Calculated properties

ScSH (P-6m2) by PET-OMAD-S (machine-learned potential) -> formation energy -1.51 eV per atom